Computed values

compound  system  functional  remark  ΔE vs. wurtzite (B4) [meV per formula unit]
cubic rocksalt (B1) GaN doped with germanium on 12.5% of the cation sites, charge-balanced by vacancies on 4.17% of the cation sites  zero pressure, one Ga40Ge6N48 SQS  r2SCAN meta-GGA  the same calculation in r2SCAN+rVV10 missed its lab check  824.4